Relaxed structures from a DFT study of these cases:
- W on Ga's site with added H near the interface of amorphous Al2O3 on β-Ga2O3(-201)
- W on Ga's site near the interface of amorphous Al2O3 on β-Ga2O3(-201)

They can include metastable forms and reference structures, such as a clean host or a free molecule. Learned potentials proposed many of the starting structures, and made any amorphous part.

A periodic cell (Al48Ga59HO162W, net moment 2 μB), relaxed in r2SCAN:
271
Lattice="10.5862 0 0 0.3246 10.5813 0 0 0 25.3893" pbc="T T T"
Al 0.464 9.936 0.03
Ga 5.972 8.682 0.13
Ga 3.681 6.659 0.22
Ga 9.88 2.256 0.349
Ga 7.83 0.145 0.42
Ga 1.692 4.236 0.448
O 3.381 4.857 0.823
O 5.45 6.941 0.787
O 7.609 9.077 1.039
O 0.985 2.671 1.088
O 0.401 5.517 1.073
O 4.767 9.953 1.104
O 9.594 0.47 1.18
O 3.883 1.911 1.238
O 6.205 4.02 1.159
O 8.391 6.135 1.16
O 6.654 1.435 1.264
O 2.611 7.694 1.282
O 10.491 8.493 1.309
O 1.852 10.43 1.312
O 8.809 3.388 1.402
Ga 6.459 5.881 2.021
Ga 4.344 3.76 2.085
Ga 2.081 1.599 2.229
Ga 1.041 7.185 2.244
Ga 8.695 8.023 2.186
Ga 3.216 9.275 2.166
Ga 5.071 0.792 2.42
Ga 7.271 2.896 2.482
Ga 9.381 4.947 2.477
Ga 10.845 10.112 2.629
O 4.942 5.307 3.128
O 2.766 3.208 3.159
O 7.125 7.358 3.153
O 3.319 0.384 3.296
O 5.505 2.525 3.33
O 9.896 6.715 3.257
O 7.665 4.637 3.351
O 2.076 6.028 3.42
O 4.292 8.186 3.411
O 1.493 8.832 3.403
O 0.634 1.074 3.489
O 9.264 9.444 3.457
O 6.46 10.254 3.505
O 8.333 1.76 3.589
O 10.524 3.925 3.559
Ga 3.787 6.495 3.951
Ga 5.991 8.533 4.01
Ga 10.013 2.262 4.146
Ga 1.662 4.355 4.063
Ga 7.798 0.099 4.154
Ga 9.751 6.884 5.13
Ga 3.193 0.528 5.153
Ga 5.376 2.654 5.19
Ga 7.552 4.771 5.2
Ga 1.38 8.959 5.243
O 4.896 0.965 5.709
O 7.081 3.076 5.73
O 9.259 5.205 5.71
O 0.849 7.283 5.73
O 3.066 9.437 5.743
O 4.215 3.847 5.924
O 1.488 4.485 5.922
O 6.403 5.972 5.925
O 3.664 6.611 5.852
O 8.605 8.061 5.942
O 5.866 8.718 5.889
O 7.689 0.263 5.993
O 2.06 1.721 5.961
O 9.871 2.39 5.992
O 10.794 10.168 5.984
Ga 4.85 5.385 6.932
Ga 1.895 6.232 6.94
Ga 4.103 8.357 6.925
Ga 0.504 1.14 6.985
Ga 8.101 2.031 7.009
Ga 2.678 3.259 6.97
Ga 10.282 4.142 6.97
Ga 7.054 7.49 6.951
Ga 9.23 9.59 6.986
Ga 6.256 10.488 6.963
O 5.282 7.135 7.948
O 2.534 7.779 7.945
O 9.317 0.781 8.002
O 6.546 1.443 8.004
O 0.917 2.905 7.989
O 8.734 3.57 8.009
O 3.098 5.029 7.963
O 0.329 5.661 7.966
O 7.458 9.235 7.985
O 4.716 9.902 7.963
O 5.924 4.29 8.136
O 1.545 0.07 8.214
O 3.719 2.196 8.208
O 8.084 6.426 8.211
O 10.263 8.52 8.217
Ga 1.379 8.961 8.741
Ga 3.244 0.506 8.764
Ga 5.402 2.652 8.781
Ga 7.574 4.762 8.792
Ga 9.785 6.841 8.801
Ga 0.784 3.06 9.844
Ga 2.948 5.199 9.836
Ga 5.173 7.266 9.815
Ga 7.341 9.382 9.843
Ga 9.194 0.924 9.855
O 4.756 5.507 10.23
O 0.306 1.37 10.404
O 2.478 3.509 10.401
O 6.851 7.707 10.415
O 9.032 9.823 10.412
O 1.58 6.319 10.451
O 4.063 8.565 10.523
O 5.879 0.028 10.608
O 3.117 0.677 10.627
O 8.031 2.12 10.627
O 5.289 2.782 10.65
O 10.172 4.22 10.618
O 1.25 9.096 10.603
O 7.462 4.897 10.664
O 9.601 7.005 10.666
H 3.532 6.556 11.345
Ga 1.359 0.308 11.617
Ga 3.522 2.451 11.648
Ga 4.674 10.04 11.628
Ga 6.487 1.55 11.652
Ga 8.643 3.651 11.66
Ga 5.691 4.547 11.655
Ga 0.185 5.732 11.665
Ga 7.865 6.655 11.697
W 2.496 7.775 11.678
Ga 10.055 8.746 11.653
O 1.986 1.836 12.638
O 4.109 4.033 12.624
O 10.718 10.285 12.619
O 4.731 1.201 12.719
O 6.915 3.312 12.732
O 6.274 6.097 12.662
O 8.518 8.185 12.681
O 2.907 9.626 12.672
O 7.53 0.465 12.842
O 9.715 2.591 12.836
O 1.305 4.713 12.834
O 9.092 5.416 12.774
O 0.659 7.513 12.788
O 5.686 8.927 12.838
Ga 9.235 0.907 13.355
Ga 0.823 3.032 13.392
O 3.413 6.964 13.363
Ga 7.369 9.376 13.43
Ga 2.965 5.18 13.506
Ga 5.193 7.298 13.536
Al 4.665 1.211 14.527
Al 6.877 3.387 14.534
Al 2.791 9.739 14.456
Al 9.134 5.499 14.601
Al 0.546 7.648 14.623
O 6.293 1.766 15
O 4.451 10.152 14.951
O 1.292 0.27 15.139
O 8.536 3.879 15.074
O 0.183 5.976 15.123
O 9.086 0.99 15.191
O 0.731 2.934 15.22
O 5.661 4.536 15.22
O 2.114 8.283 15.206
O 2.855 5.005 15.303
O 8.01 6.676 15.326
O 7.262 9.507 15.271
O 3.525 2.309 15.366
O 5.37 7.386 15.374
O 9.969 8.767 15.408
Al 6.442 6.06 15.946
Al 1.847 1.73 16.015
Al 7.303 0.689 16.125
Al 4.058 3.887 16.128
Al 9.635 2.743 16.214
Al 5.569 9.067 16.199
Al 10.497 10.366 16.183
Al 8.455 8.307 16.447
Al 1.353 5.155 16.47
Al 2.329 8.328 16.999
O 5.637 0.148 17.072
O 0.106 1.393 17.127
O 7.969 2.271 17.066
O 10.469 4.182 17.195
O 8.721 10.218 17.248
O 3.944 9.063 17.278
O 6.931 5.248 17.42
O 1.498 6.788 17.358
O 6.766 8.108 17.37
O 2.637 4.168 17.471
O 1.026 9.479 17.47
O 2.598 1.051 17.556
O 5.092 3.513 17.681
O 9.31 7.192 17.715
Al 4.085 0.157 17.929
Al 6.977 3.404 18.107
Al 1.068 0.449 18.3
Al 8.216 5.941 18.384
Al 3.812 4.114 18.747
Al 0.322 7.416 18.703
Al 7.798 0.537 18.833
Al 10.219 4.098 18.929
O 8.467 4.25 19.004
Al 6.634 8.275 19.139
O 6.63 1.912 19.18
O 10.703 5.742 19.567
O 2.109 7.91 19.625
O 4.369 0.446 19.678
O 4.181 5.563 19.674
O 7.487 6.806 19.739
O 4.928 8.34 19.727
O 7.55 9.638 19.729
O 9.155 0.689 19.894
O 0.472 2.867 19.865
O 10.302 8.582 19.934
O 1.175 0.173 19.967
O 3.495 2.936 20.023
Al 3.612 7.177 20.126
Al 5.22 2.063 20.291
Al 1.944 3.063 20.832
Al 4.414 9.714 20.806
Al 10.534 1.273 20.915
Al 1.235 9.104 20.856
Al 9.061 9.604 20.881
O 5.822 3.719 20.979
Al 0.331 5.816 21.315
Al 5.035 5.298 21.351
Al 7.992 6.494 21.412
O 1.669 4.655 21.679
O 9.245 5.236 21.848
O 4.09 6.86 21.812
O 2.916 9.424 21.777
O 8.648 8.032 21.939
O 10.604 10.238 21.93
O 5.401 1.473 21.987
O 1.574 1.819 21.967
O 0.91 7.321 22.006
O 6.411 6.238 22.09
O 5.546 9.316 22.095
O 9.5 2.209 22.243
O 8.148 10.553 22.324
Al 6.165 0.067 22.755
Al 5.614 3.134 22.773
O 4.295 4.407 22.776
Al 5.485 7.641 22.837
Al 8.896 3.733 22.904
Al 9.263 0.646 23.223
Al 2.654 4.756 23.18
O 7.199 3.704 23.5
Al 3.106 9.408 23.567
Al 1.742 1.716 23.69
Al 0.982 7.368 23.739
Al 8.628 8.286 23.688
O 6.919 7.96 24.002
O 3.06 0.528 24.109
O 2.067 3.403 24.16
O 2.196 6.13 24.221
O 9.87 7.036 24.245
O 4.269 8.156 24.197
O 1.527 8.95 24.267
O 0.24 1.024 24.365
O 5.278 2.416 24.416
O 9.764 4.141 24.413
O 9.415 9.725 24.409
O 6.207 10.496 24.51
O 8.263 1.668 24.679
Al 4.496 0.97 25.151
Al 6.827 2.881 25.155
Al 9.587 5.652 25.3

A periodic cell (Al48Ga59HO162W, charge +4), relaxed in r2SCAN:
271
Lattice="10.5862 0 0 0.3246 10.5813 0 0 0 25.3893" pbc="T T T"
Al 0.472 9.927 0.011
Ga 5.992 8.678 0.127
Ga 3.697 6.654 0.186
Ga 9.9 2.248 0.338
Ga 7.837 0.139 0.41
Ga 1.707 4.227 0.435
O 3.391 4.858 0.812
O 5.461 6.943 0.783
O 0.998 2.671 1.097
O 6.229 4.015 1.147
O 0.414 5.511 1.065
O 8.413 6.133 1.14
O 7.616 9.077 1.051
O 4.78 9.945 1.093
O 9.602 0.465 1.177
O 3.898 1.907 1.226
O 6.672 1.428 1.259
O 2.633 7.68 1.267
O 10.501 8.483 1.292
O 1.864 10.425 1.296
O 8.843 3.371 1.407
Ga 6.483 5.873 1.984
Ga 4.364 3.754 2.053
Ga 3.232 9.27 2.121
Ga 2.103 1.592 2.209
Ga 1.056 7.169 2.194
Ga 8.715 8.01 2.162
Ga 5.096 0.783 2.383
Ga 9.414 4.934 2.437
Ga 7.296 2.887 2.454
Ga 10.861 10.104 2.602
O 4.972 5.292 3.114
O 2.798 3.195 3.162
O 9.92 6.703 3.24
O 7.152 7.339 3.15
O 3.343 0.376 3.276
O 5.535 2.51 3.314
O 7.705 4.621 3.336
O 2.075 6.038 3.426
O 4.292 8.2 3.415
O 1.512 8.82 3.373
O 0.66 1.053 3.497
O 9.296 9.424 3.467
O 6.463 10.262 3.517
O 8.335 1.769 3.611
O 10.532 3.938 3.583
Ga 3.803 6.489 3.875
Ga 6.008 8.528 3.949
Ga 1.683 4.349 4.023
Ga 7.82 0.089 4.112
Ga 10.033 2.256 4.099
Ga 3.221 0.514 5.106
Ga 5.425 2.614 5.146
Ga 9.801 6.875 5.084
Ga 7.623 4.74 5.159
Ga 1.412 8.949 5.182
O 4.899 0.958 5.749
O 7.091 3.087 5.778
O 9.293 5.228 5.763
O 3.704 6.588 5.819
O 0.867 7.301 5.775
O 3.07 9.45 5.774
O 2.103 1.705 5.95
O 4.272 3.8 5.918
O 1.528 4.487 5.915
O 6.479 5.935 5.914
O 5.891 8.697 5.866
O 7.71 0.247 5.975
O 9.899 2.387 5.972
O 8.672 8.038 5.959
O 10.851 10.135 6.013
Ga 4.915 5.342 6.824
Ga 4.152 8.332 6.84
Ga 0.533 1.148 6.92
Ga 2.725 3.228 6.911
Ga 10.336 4.141 6.941
Ga 1.956 6.21 6.879
Ga 7.111 7.468 6.877
Ga 9.256 9.593 6.943
Ga 6.281 10.461 6.925
Ga 8.139 2.013 6.965
O 3.167 5.002 7.915
O 5.327 7.084 7.87
O 9.338 0.768 7.968
O 6.595 1.405 8.029
O 0.954 2.908 7.958
O 8.794 3.54 8.034
O 0.424 5.647 8.047
O 2.617 7.737 7.955
O 7.463 9.206 7.959
O 4.756 9.841 8.014
O 1.565 0.123 8.227
O 5.917 4.334 8.232
O 3.738 2.214 8.256
O 8.097 6.437 8.262
O 10.281 8.558 8.269
Ga 1.437 8.981 8.53
Ga 3.288 0.503 8.719
Ga 9.817 6.85 8.737
Ga 5.456 2.632 8.755
Ga 7.631 4.734 8.77
Ga 3.088 5.044 9.723
Ga 5.324 7.071 9.652
Ga 9.159 0.93 9.784
Ga 0.752 3.066 9.773
Ga 7.263 9.394 9.776
O 0.263 1.389 10.373
O 2.43 3.505 10.42
O 4.692 5.556 10.428
O 6.851 7.699 10.432
O 8.964 9.831 10.359
O 1.555 9.079 10.505
O 3.096 0.604 10.643
O 8.016 2.104 10.62
O 10.156 4.217 10.616
O 2.062 6.405 10.616
O 5.279 2.758 10.657
O 7.466 4.906 10.684
O 9.769 7.035 10.675
O 6.155 10.578 10.65
O 4.205 8.279 10.752
H 4.873 8.107 11.457
Ga 1.317 0.391 11.568
Ga 3.519 2.451 11.631
Ga 9.821 8.789 11.64
Ga 6.498 1.532 11.654
Ga 8.617 3.596 11.656
Ga 5.702 4.495 11.7
Ga 10.636 5.661 11.711
Ga 7.788 6.609 11.735
W 2.266 7.842 11.728
Ga 4.653 10.181 11.749
O 10.69 10.241 12.492
O 1.969 1.843 12.613
O 4.103 3.981 12.633
O 0.768 7.557 12.646
O 6.921 3.289 12.734
O 6.233 6.075 12.714
O 8.438 8.149 12.695
O 2.847 9.508 12.706
O 7.539 0.407 12.815
O 4.699 1.196 12.751
O 9.722 2.557 12.841
O 1.266 4.738 12.79
O 9.059 5.449 12.791
O 5.622 8.875 12.826
O 3.441 6.881 12.949
Ga 9.238 0.864 13.376
Ga 0.813 3.033 13.39
Ga 2.947 5.113 13.461
Ga 7.306 9.368 13.476
Ga 5.165 7.257 13.624
Al 4.63 1.192 14.582
Al 6.867 3.381 14.556
Al 9.081 5.553 14.628
Al 2.705 9.695 14.58
O 6.269 1.755 14.943
O 4.4 10.122 14.928
O 8.529 3.903 15.037
O 1.243 0.348 15.063
O 9.053 0.994 15.189
O 0.84 3.109 15.241
O 5.638 4.537 15.203
O 2.863 5.03 15.237
O 10.742 5.899 15.163
O 3.5 2.318 15.348
O 7.921 6.696 15.329
O 7.196 9.5 15.293
O 5.256 7.372 15.421
O 2.179 8.259 15.38
O 9.915 8.748 15.626
Al 0.615 7.53 15.682
Al 1.83 1.735 16.013
Al 6.375 6.055 15.98
Al 4.054 3.885 16.108
Al 7.198 0.738 16.175
Al 9.496 2.766 16.257
Al 1.245 4.745 16.252
Al 5.463 9.108 16.264
Al 10.395 10.416 16.298
Al 8.315 8.344 16.496
O 5.553 0.248 17.008
O 7.846 2.348 16.988
O 10.627 1.494 17.085
O 10.358 4.143 17.203
O 1.193 7.022 17.315
O 8.627 10.301 17.287
O 2.578 4.169 17.397
O 6.671 8.161 17.397
O 3.946 9.189 17.375
O 6.821 5.245 17.451
Al 2.331 8.462 17.534
O 1.013 9.684 17.502
O 2.548 1.165 17.577
O 5.019 3.494 17.661
O 9.131 7.16 17.732
Al 4.052 0.288 17.966
Al 6.889 3.395 18.129
Al 0.993 0.65 18.365
Al 8.089 5.89 18.44
Al 3.739 4.123 18.724
Al 10.65 7.346 18.719
Al 7.771 0.528 18.919
Al 10.155 4.071 18.951
O 8.398 4.215 19.008
O 6.6 1.894 19.168
Al 6.616 8.278 19.187
O 2.255 8.027 19.401
O 4.136 5.575 19.632
O 10.648 5.723 19.566
O 4.359 0.482 19.7
O 0.48 2.833 19.808
O 7.438 6.795 19.782
O 4.942 8.361 19.756
O 7.562 9.62 19.763
O 9.186 0.696 19.877
O 10.321 8.582 19.916
O 1.189 0.2 19.985
O 3.461 2.946 19.997
Al 3.641 7.197 20.126
Al 5.197 2.084 20.31
Al 1.927 3.058 20.833
Al 1.243 9.146 20.845
Al 4.414 9.736 20.818
O 5.809 3.729 20.939
Al 9.064 9.588 20.925
Al 10.533 1.267 20.959
Al 5.013 5.293 21.341
Al 0.309 5.804 21.327
Al 7.966 6.477 21.457
O 1.639 4.643 21.666
O 9.233 5.224 21.845
O 4.076 6.853 21.797
O 2.907 9.399 21.75
O 0.958 7.328 21.926
O 8.664 8.015 21.935
O 10.601 10.217 21.924
O 5.411 1.481 21.985
O 1.554 1.819 21.967
O 6.384 6.221 22.115
O 5.53 9.326 22.113
O 9.495 2.2 22.235
O 8.152 10.55 22.316
O 4.275 4.384 22.742
Al 6.169 0.071 22.761
Al 5.611 3.139 22.771
Al 5.481 7.639 22.845
Al 8.895 3.72 22.911
Al 9.251 0.651 23.241
Al 2.642 4.742 23.167
O 7.198 3.702 23.484
Al 3.116 9.4 23.553
Al 1.748 1.707 23.69
Al 1.006 7.372 23.684
Al 8.639 8.279 23.692
O 6.929 7.961 23.994
O 3.071 0.52 24.086
O 2.068 3.393 24.154
O 2.195 6.125 24.19
O 9.899 7.029 24.201
O 4.267 8.14 24.189
O 1.532 8.948 24.237
O 0.243 1.018 24.358
O 5.279 2.42 24.409
O 9.773 4.132 24.407
O 9.415 9.722 24.406
O 6.226 10.499 24.514
O 8.272 1.667 24.668
Al 4.501 0.97 25.129
Al 6.833 2.877 25.134
Al 9.61 5.656 25.272

A periodic cell (Al48Ga59HO162W, charge +4), relaxed in r2SCAN:
271
Lattice="10.5862 0 0 0.3246 10.5813 0 0 0 25.3893" pbc="T T T"
Al 0.465 9.931 -0.002
Ga 5.991 8.673 0.127
Ga 3.695 6.65 0.177
Ga 9.889 2.257 0.332
Ga 7.824 0.139 0.403
Ga 1.703 4.222 0.436
O 3.385 4.857 0.817
O 5.456 6.942 0.786
O 0.986 2.672 1.108
O 6.223 4.014 1.148
O 0.41 5.513 1.063
O 8.405 6.133 1.142
O 7.61 9.08 1.061
O 4.777 9.945 1.093
O 9.591 0.469 1.173
O 3.89 1.907 1.228
O 6.663 1.426 1.266
O 2.628 7.679 1.252
O 10.491 8.486 1.287
O 1.857 10.433 1.29
O 8.838 3.373 1.417
Ga 6.478 5.874 1.988
Ga 4.358 3.752 2.055
Ga 3.231 9.267 2.106
Ga 2.098 1.59 2.211
Ga 1.051 7.157 2.168
Ga 8.71 8.009 2.164
Ga 5.089 0.784 2.388
Ga 9.402 4.937 2.444
Ga 7.286 2.891 2.455
Ga 10.849 10.111 2.58
O 4.969 5.288 3.119
O 2.789 3.195 3.168
O 9.911 6.709 3.235
O 7.146 7.341 3.16
O 3.332 0.379 3.276
O 5.525 2.513 3.319
O 7.69 4.629 3.342
O 1.515 8.82 3.328
O 2.073 6.043 3.422
O 4.285 8.198 3.416
O 0.646 1.033 3.523
O 9.311 9.429 3.492
O 6.455 10.258 3.524
O 8.326 1.774 3.613
O 10.528 3.942 3.584
Ga 3.805 6.484 3.881
Ga 1.679 4.356 4.028
Ga 5.999 8.524 3.968
Ga 7.81 0.092 4.106
Ga 10.026 2.263 4.094
Ga 3.209 0.536 5.108
Ga 9.766 6.894 5.079
Ga 1.452 8.912 5.112
Ga 5.415 2.63 5.151
Ga 7.597 4.761 5.168
O 4.895 0.967 5.739
O 9.279 5.236 5.746
O 0.85 7.3 5.743
O 7.083 3.1 5.779
O 3.705 6.59 5.823
O 3.073 9.46 5.759
O 4.273 3.812 5.943
O 1.528 4.498 5.918
O 8.626 8.048 5.944
O 5.876 8.696 5.886
O 7.724 0.254 5.972
O 2.092 1.728 5.951
O 9.896 2.38 5.971
O 6.459 5.941 5.96
O 0.403 9.997 6.242
Ga 2.727 3.239 6.928
Ga 10.316 4.176 6.948
Ga 4.898 5.358 6.876
Ga 1.944 6.215 6.87
Ga 7.088 7.471 6.924
Ga 4.148 8.332 6.855
Ga 6.251 10.478 6.939
Ga 0.533 1.225 6.967
Ga 8.13 2.031 6.971
Ga 9.178 9.587 6.966
O 3.166 5.026 7.934
O 2.536 7.804 7.865
O 9.332 0.792 7.972
O 6.584 1.423 8.01
O 0.947 2.959 7.971
O 8.773 3.569 8.023
O 0.409 5.673 8.024
O 5.284 7.105 7.957
Ga 1.287 9.102 7.997
O 7.436 9.227 7.966
O 4.729 9.859 8.007
O 1.54 0.206 8.278
O 3.73 2.205 8.264
O 5.874 4.356 8.293
O 8.092 6.443 8.265
O 10.175 8.561 8.286
Ga 3.272 0.496 8.767
Ga 5.445 2.63 8.766
Ga 7.604 4.754 8.784
Ga 9.811 6.844 8.778
Ga 3.108 5.066 9.74
Ga 9.18 0.963 9.794
Ga 0.778 3.14 9.798
Ga 5.24 7.258 9.768
Ga 7.313 9.41 9.797
O 0.264 1.471 10.387
O 2.482 3.511 10.428
O 6.86 7.735 10.445
O 8.992 9.872 10.386
O 2.064 6.459 10.493
O 1.315 9.183 10.465
O 5.843 0.019 10.603
O 8.034 2.138 10.623
O 10.206 4.299 10.644
O 4.648 5.68 10.583
O 3.088 0.593 10.676
O 5.303 2.778 10.661
O 7.48 4.911 10.688
O 9.717 7.042 10.686
O 4.015 8.405 10.653
W 2.27 8.028 11.444
Ga 1.299 0.471 11.577
Ga 9.9 8.811 11.636
Ga 6.514 1.528 11.652
Ga 3.563 2.422 11.652
Ga 8.668 3.633 11.661
Ga 5.778 4.473 11.728
Ga 7.85 6.642 11.714
Ga 4.698 10.055 11.687
Ga 10.705 5.754 11.782
H 4.064 6.282 11.85
O 0.878 7.504 12.549
O 10.721 10.285 12.524
O 1.999 1.859 12.645
O 4.72 1.148 12.719
O 6.959 3.28 12.748
O 4.16 3.949 12.657
O 6.324 6.066 12.726
O 3.624 6.703 12.698
O 8.507 8.174 12.703
O 2.841 9.432 12.716
O 7.567 0.43 12.812
O 9.75 2.581 12.847
O 1.324 4.73 12.793
O 9.097 5.452 12.8
O 5.694 8.913 12.832
Ga 9.253 0.895 13.384
Ga 0.833 3.053 13.405
Ga 2.984 5.066 13.496
Ga 7.367 9.385 13.476
Ga 5.255 7.299 13.56
Al 4.635 1.174 14.545
Al 6.876 3.365 14.566
Al 9.084 5.541 14.63
Al 2.705 9.666 14.562
O 6.27 1.738 14.943
O 4.395 10.115 14.927
O 8.536 3.891 15.05
O 1.252 0.326 15.07
O 9.063 0.997 15.197
O 5.644 4.522 15.206
O 10.748 5.878 15.16
O 3.515 2.309 15.335
O 0.862 3.104 15.254
O 2.886 5.045 15.264
O 7.93 6.691 15.331
O 7.218 9.498 15.294
O 5.261 7.371 15.368
O 2.198 8.23 15.382
O 9.929 8.736 15.621
Al 0.623 7.511 15.663
Al 1.851 1.72 16.003
Al 6.373 6.055 15.964
Al 4.068 3.869 16.114
Al 7.203 0.721 16.174
Al 5.466 9.098 16.241
Al 9.501 2.75 16.267
Al 1.249 4.742 16.271
Al 10.409 10.404 16.291
Al 8.324 8.333 16.488
O 5.569 0.223 17.016
O 7.848 2.332 16.998
O 0.052 1.476 17.091
O 10.358 4.131 17.211
O 1.198 6.992 17.302
O 8.639 10.288 17.287
O 2.579 4.147 17.403
O 6.819 5.24 17.439
O 6.667 8.137 17.379
O 3.957 9.166 17.369
Al 2.342 8.434 17.506
O 1.025 9.658 17.496
O 2.566 1.145 17.569
O 5.023 3.484 17.67
O 9.137 7.157 17.733
Al 4.065 0.264 17.961
Al 6.889 3.39 18.129
Al 1.015 0.623 18.349
Al 8.086 5.888 18.428
Al 3.738 4.112 18.728
Al 10.662 7.344 18.714
Al 7.765 0.521 18.909
Al 10.148 4.069 18.955
O 8.392 4.216 19.009
O 6.596 1.89 19.172
Al 6.609 8.269 19.17
O 2.247 8.01 19.389
O 4.132 5.566 19.635
O 10.648 5.72 19.566
O 4.357 0.472 19.697
O 0.465 2.835 19.824
O 7.43 6.788 19.773
O 4.938 8.351 19.754
O 7.552 9.61 19.753
O 9.166 0.686 19.889
O 10.319 8.578 19.914
O 1.178 0.199 19.979
O 3.455 2.937 20.003
Al 3.635 7.189 20.121
Al 5.193 2.076 20.308
Al 1.919 3.053 20.835
Al 1.235 9.146 20.841
Al 4.412 9.727 20.814
Al 10.522 1.267 20.95
O 5.802 3.723 20.944
Al 9.057 9.586 20.914
Al 5.008 5.29 21.341
Al 0.305 5.8 21.325
Al 7.961 6.473 21.446
O 1.634 4.638 21.67
O 2.901 9.394 21.744
O 9.228 5.221 21.846
O 4.071 6.85 21.796
O 0.954 7.323 21.926
O 8.658 8.01 21.928
O 10.595 10.215 21.924
O 5.405 1.476 21.988
O 1.549 1.813 21.967
O 6.381 6.218 22.113
O 5.52 9.324 22.117
O 9.487 2.197 22.236
O 8.145 10.54 22.318
O 4.271 4.385 22.748
Al 6.162 0.067 22.761
Al 5.604 3.136 22.768
Al 5.477 7.634 22.841
Al 8.887 3.718 22.909
Al 9.245 0.647 23.233
Al 2.636 4.736 23.168
O 7.19 3.702 23.485
Al 3.113 9.395 23.546
Al 1.744 1.702 23.688
Al 1.002 7.368 23.681
Al 8.635 8.279 23.681
O 6.927 7.959 23.995
O 3.067 0.514 24.086
O 2.062 3.387 24.158
O 2.19 6.121 24.192
O 9.893 7.027 24.201
O 4.264 8.135 24.188
O 1.527 8.947 24.233
O 0.236 1.019 24.358
O 5.271 2.418 24.41
O 9.763 4.125 24.413
O 9.408 9.721 24.405
O 6.226 10.498 24.519
O 8.262 1.67 24.671
Al 4.495 0.968 25.13
Al 6.824 2.879 25.132
Al 9.601 5.655 25.271
